Formula, Space group, System, Method, Remark, Result
wurtzite GaN, -, "substitutional Si impurity at the N site, -1 charge state, 1 × 10²⁰ defects per cm³, excluding phonon scattering by free carriers", HSE06 (partly with r2SCAN force constants) + T-matrix and Boltzmann transport, the same calculation in r2SCAN missed its lab check on dopants that give free carriers; the defect's scattering is probably a little low; the change in the bonds probably reaches beyond the atoms calculated, average phonon-defect scattering rate at 1 THz due to force-constant changes only 0.084 ns⁻¹; average phonon-defect scattering rate at 1.5 THz due to force-constant changes only 0.45 ns⁻¹; average phonon-defect scattering rate at 2 THz due to force-constant changes only 1.6 ns⁻¹; average phonon-defect scattering rate at 3 THz due to force-constant changes only 13 ns⁻¹; average phonon-defect scattering rate at 4 THz due to force-constant changes only 95 ns⁻¹; average phonon-defect scattering rate at 6 THz due to force-constant changes only 72 ns⁻¹
rhombohedral LiNbO₃, No. 161, "substitutional Zn impurity at the Li site, μ_Zn = 0 eV and μ_Li = 0 eV, referenced to the elements", r2SCAN with HSE06 band edges, not checked against measurements, ΔEf(q = +1) with the Fermi energy at the VBM -1.66 eV; midgap formation energy 0.86 eV